Calculated properties

Compound	Space group	Case	Method	Remark	Result	lab value
CoCu	R-3m	-	vdW-DF-cx	doubtful: it includes the strain energy of another functional's geometry	heat of formation 0.14 eV atom⁻¹	-
Al2Ga4P3As3	P3m1	-	SevenNet-l3i5 (machine-learned potential)	-	C44 27.31 GPa; Poisson's ratio (Voigt–Reuss–Hill average) 0.285; estimated Vickers hardness (empirical correlation) 5.033 GPa; longitudinal wave speed c_L in a polycrystal 5.229 km/s; speed of sound (shear waves, polycrystal) 2.866 km/s; elastic-constant Debye temperature T_D 338.6 K	-
Ni12Pt4La3Eu4	I-42m	-	PBE+U	-	heat of formation -0.41 eV atom⁻¹	-
Sn3HfS8	-	freestanding sheet	DFT (PBEsol)	-	theoretical energy gap 0.73 eV	-
ErLiSe2	R-3m	(0001) in-plane biaxial strain of -1.2%	HSEsol	-	maximum local spin moment 3.003 μB	-
KO	P-62m	-	DFT (PBE)	-	heat of formation -1.04 eV atom⁻¹	K2O2 (Cmce): formation enthalpy -494.1 kJ/mol (298.15 K)
CdPbSeTe	P3m1	-	DFT (PBEsol)	-	volume per atom 35.3 Å3/atom	-
Ti	Im-3m	-	DFT (PBEsol)	-	DOS near E_F (about ±0.2 eV) 2.170 states/eV per atom; avg. Fermi velocity v_F 3.097 10⁵ m/s	-
BaNi2GeSn	I4mm	+1% [110] uniaxial strain	DFT (PBE)	-	DOS near E_F (about ±0.2 eV) 0.670 states/eV per atom; strain-induced change in total energy 0.148 meV per atom; uniaxial stress (tension positive) 0.311 GPa	-
Ni3PtSiGe3	Pm	(001) in-plane biaxial strain of -1.2%	PET-OMat-S (machine-learned potential)	-	strain-induced change in total energy 2.598 meV per atom; mean in-plane stress (negative in compression) -2.478 GPa	-
ordered In0.5Al0.5P0.5As0.5	Pmm2	(001) in-plane biaxial strain of -3%	DFT (PBEsol)	-	volume per atom 23.3 Å3/atom	-
Si5Ge3	P-43m	at 2 GPa	HSE06 hybrid DFT	-	theoretical E_g^dir 1.002 eV	-